Calculated properties

Crystal & Symmetry & System & Method & Thermoelectric power from AMSET for 10¹⁹ holes/cm³ at 300 K [μV K⁻¹] & Maximum p-type power factor at 300 K from AMSET [μW/(cm K²)] & Peak thermoelectric power factor (PF) for holes along the most favorable axis calculated with AMSET at 300 K [μW/(cm K²)] & AMSET p-type PF_best/PF_worst at 300 K and the optimal doping for the best axis & Peak p-type ZT at 300 K with an assumed lattice thermal conductivity \\
\hline
stannite HgCu2SiTe4 & - & temperature: 300, bands: hse06, carriers: holes, doping: 19 & AMSET without the carriers' screening of phonons (r2SCAN's bands fitted to HSE06's, with spin-orbit coupling) & 254 & 14.8 & 14.9 & 1.0 & 0.34 \\
MgGa2GeN4 & I-42m & temperature: 300, bands: hse06, carriers: holes, doping: 19 & AMSET (r2SCAN's bands fitted to HSE06's, with spin-orbit coupling) & 391 & 36.4 & 37.1 & 1.0 & 0.58 \\